Computed values

| compound | space group | functional | result |
|---|---|---|---|
| AgBa2In3Pd4 | P-4m2, #115 | DFT (r2SCAN) | shortest Pd–In distance 2.69 Å; shortest Pd–Ag distance 2.77 Å; shortest Ba–Pd distance 3.56 Å |
| NiO6TeTl | P4_2nm, #102 | r2SCAN+U shifted to the HSE06 gap | refractive index in the long-wavelength limit 3.23; electronic contribution to the dielectric constant 10.4; 589 nm refractive index 1.73; static electronic birefringence 0.517; double refraction for 589 nm light 0.691; direct absorption onset at α = 1 μm⁻¹ 1.24 eV |
| Ba4Cl2Ge3S9 | P6_3, #173 | r2SCAN+rVV10 shifted to the HSE06 gap | refractive index in the long-wavelength limit 2.13; electronic contribution to the dielectric constant 4.53; 589 nm refractive index 2.21; static electronic birefringence 0.012; double refraction for 589 nm light 0.011; Abbe number 19 |
| perovskite-type YRh3B | Pm-3m | DFT (r2SCAN) | elastic constant C11 362 GPa; elastic constant C12 110 GPa; elastic constant C44 76.2 GPa |
| HfNb3O24P6 | R3, #146 | hybrid DFT (HSE06) | maximum absolute local magnetic moment on Nb (atomic-sphere integration) 0.47 Bohr magnetons |
| Cu2InY3 | P4/mmm, #123 | DFT (r2SCAN) | unscreened plasma frequency 4.00 eV; root-mean-square Fermi velocity 4.74 ×10⁵ m/s; product of resistivity and mean free path 15.1 ×10⁻¹⁶ Ω m²; lowest plasma frequency ωp 3.71 eV; maximum Drude plasma frequency 4.14 eV; product of resistivity and electron mean free path along the most favourable axis 14.4 ×10⁻¹⁶ Ω m² |
| NaLiBa2H6 | Fm-3m | r2SCAN shifted to the HSE06 gap | direct absorption onset at α = 10 μm⁻¹ 4.19 eV; absorption coefficient at 589 nm from direct transitions 0.00 per μm; limiting efficiency of a 0.5-micrometre-thick solar cell based on the direct absorption spectrum 1.0 % |
| NOSb2Sr6 | Fm-3m, #225 | r2SCAN+rVV10 | Vzz(Sr) -14.3 ×10²¹ V/m²; strontium electric field gradient (EFG) asymmetry parameter 0.00; size of the Sr NMR quadrupolar coupling CQ 105 MHz; highest nuclear quadrupole resonance frequency of strontium 17.6 MHz; Vzz(Sb) 0.00 ×10²¹ V/m²; Vzz(O) 0.00 ×10²¹ V/m² |